With LAK + Landauer transport, we obtain for F at the (10-13)[1-210] symmetric tilt grain boundary in hcp Ru (substituting for Ru, 1.5 solute atoms per nm²) (remark: the same calculation in r2SCAN missed its lab check on pure metals' clean boundaries; may not be converged) a RA_doped − RA_clean of 0.103 fΩ m², a specific resistance of 0.421 fΩ m², a mean electron reflectance of 42.8 % and a Landauer conductance per unit cross-sectional area of 1.015 ×10¹⁵ S/m².
Calculations on Ru substituted for Ti at the (131) twin boundary in TiSi2 (C54 structure) (2.74 solute atoms per nm², with a the shortest axis and c the longest) with PBEsol + Landauer transport (remark: the same calculation in r2SCAN missed its lab check on pure metals' clean boundaries; may not be converged) yield a RA_doped − RA_clean of 0.81 fΩ m², a specific resistance of 2.73 fΩ m², a mean electron reflectance of 62.9 % and a Landauer conductance per unit cross-sectional area of 0.2306 ×10¹⁵ S/m².
Calculations on Sn in the core of the Σ5 (001) CSL twist boundary in bcc Mo (substituting for Mo, 1.01 solute atoms per nm²) with LAK + Landauer transport (remark: the same calculation in r2SCAN missed its lab check on pure metals' clean boundaries; may not be converged) yield a RA_doped − RA_clean of 0 fΩ m², a specific resistance of 1.19 fΩ m², a mean electron reflectance of 58.7 % and a Landauer conductance per unit cross-sectional area of 0.4938 ×10¹⁵ S/m².
With r2SCAN + Landauer transport, we obtain for Al at the Σ5 (310)[001] symmetric tilt grain boundary in bcc W (substituting for W, 1.26 solute atoms per nm²) (remark: this method missed its lab check on pure metals' clean boundaries; may not be converged) a RA_doped − RA_clean of 0.16 fΩ m², a specific resistance of 1.30 fΩ m², a mean electron reflectance of 53.0 % and a Landauer conductance per unit cross-sectional area of 0.4088 ×10¹⁵ S/m².
With PBEsol + Landauer transport, we obtain for Mn on the Ni site at the (011) twin boundary in MnP-type NiSi (1.51 solute atoms per nm²) (remark: the same calculation in r2SCAN missed its lab check on pure metals' clean boundaries; what a magnetic solute adds depends strongly on the functional; the functionals differ on the solute's moment; may not be converged) a RA_doped − RA_clean of 0.13 fΩ m², a specific resistance of 1.91 fΩ m², a mean electron reflectance of 52.1 % and a Landauer conductance per unit cross-sectional area of 0.2730 ×10¹⁵ S/m².
With LAK + Landauer transport, we obtain for sulfur substituting for Al at the Σ3 (112)[1-10] symmetric tilt grain boundary in L1₂ Al3Sc (1.22 solute atoms per nm²) (remark: the same calculation in r2SCAN missed its lab check on pure metals' clean boundaries; may not be converged) a RA_doped − RA_clean of 0.030 fΩ m², a specific resistance of 1.81 fΩ m², a mean electron reflectance of 50.3 % and a Landauer conductance per unit cross-sectional area of 0.2786 ×10¹⁵ S/m².
With r2SCAN + Landauer transport, we obtain for Mg at the Σ13 (431)[-111] symmetric tilt grain boundary in fcc Cu (substituting for Cu, 1.02 solute atoms per nm²) (remark: this method missed its lab check on pure metals' clean boundaries; may not be converged) a RA_doped − RA_clean of -0.003 fΩ m², a specific resistance of 0.139 fΩ m², a mean electron reflectance of 13.8 % and a Landauer conductance per unit cross-sectional area of 0.9968 ×10¹⁵ S/m².
With LDA + Landauer transport, we obtain for Mn occupying the Ni sublattice at the Σ9 (221)[1-10] symmetric tilt boundary of CsCl-structured NiAl (4.06 solute atoms per nm²) (remark: the same calculation in r2SCAN missed its lab check on pure metals' clean boundaries; a lower structure may exist; the functionals differ widely on the added resistance; what a magnetic solute adds depends strongly on the functional; may not be converged) a RA_doped − RA_clean of 0.050 fΩ m², a specific resistance of 1.09 fΩ m², a mean electron reflectance of 53.8 % and a Landauer conductance per unit cross-sectional area of 0.4926 ×10¹⁵ S/m².
Calculations on P occupying the Ru sublattice at the Σ9 (221)[1-10] symmetric tilt boundary of CsCl-structured RuAl (3.75 solute atoms per nm²) with PBEsol + Landauer transport (remark: the same calculation in r2SCAN missed its lab check on pure metals' clean boundaries; the solute changed the boundary's structure; may not be converged) yield a RA_doped − RA_clean of 0.537 fΩ m², a specific resistance of 1.36 fΩ m², a mean electron reflectance of 65.1 % and a Landauer conductance per unit cross-sectional area of 0.4805 ×10¹⁵ S/m².
Calculations on the fcc Al Σ11 (113)[1-10] symmetric tilt GB with Cu at the boundary (substituting for Al, 2.52 solute atoms per nm²) with PBEsol + Landauer transport (remark: the same calculation in r2SCAN missed its lab check on pure metals' clean boundaries; may not be converged) yield a RA_doped − RA_clean of 0.048 fΩ m², a specific resistance of 0.338 fΩ m², a mean electron reflectance of 33.9 % and a Landauer conductance per unit cross-sectional area of 1.003 ×10¹⁵ S/m².
With PBEsol + Landauer transport, we obtain for Sn at the Σ7(321)[-111] symmetric tilt GB in fcc Rh (substituting for Rh, 1.23 solute atoms per nm²) (remark: the same calculation in r2SCAN missed its lab check on pure metals' clean boundaries; may not be converged) a RA_doped − RA_clean of 0.028 fΩ m², a specific resistance of 0.534 fΩ m², a mean electron reflectance of 55.1 % and a Landauer conductance per unit cross-sectional area of 1.031 ×10¹⁵ S/m².
With LAK + Landauer transport, we obtain for interstitial O at the asymmetric 35.4° grain boundary (1 -4 1)/(-11 -4 5) (Σ27) in fcc Ir (site ranked 112 of 123 from the most stable by a learned potential, 1.06 solute atoms per nm²) (remark: the same calculation in r2SCAN missed its lab check on pure metals' clean boundaries) a RA_doped − RA_clean of 0.116 fΩ m², a specific resistance of 0.765 fΩ m², an electron reflection coefficient R (mean), (1 -4 1) side incidence of 60.9 %, an electron reflection coefficient R (mean), (-11 -4 5) side incidence of 60.1 % and a Landauer conductance per unit cross-sectional area of 0.7910 ×10¹⁵ S/m².
With PBEsol + Landauer transport, we obtain for P substituting for Si at the Σ3 (112)[1-10] symmetric tilt grain boundary in fluorite CoSi2 (0.96 solute atoms per nm²) (remark: the same calculation in r2SCAN missed its lab check on pure metals' clean boundaries; the solute hardly binds there; the solute's site lies off the boundary plane; may not be converged) a RA_doped − RA_clean of 0.030 fΩ m², a specific resistance of 1.64 fΩ m², a mean electron reflectance of 57.2 % and a Landauer conductance per unit cross-sectional area of 0.3495 ×10¹⁵ S/m².
With r2SCAN + Landauer transport, we obtain for Mn substituting for Cu at the Σ5 (310)[001] symmetric tilt grain boundary in θ-CuAl2 (1.1 solute atoms per nm²) (remark: this method missed its lab check on pure metals' clean boundaries; may include another fault beside the boundary; the solute hardly binds there; the solute's site lies off the boundary plane; the functionals differ widely on the added resistance; what a magnetic solute adds depends strongly on the functional; the functionals differ on the solute's moment; may not be converged) a RA_doped − RA_clean of 0.101 fΩ m², a specific resistance of 0.603 fΩ m², a mean electron reflectance of 35.8 % and a Landauer conductance per unit cross-sectional area of 0.5941 ×10¹⁵ S/m².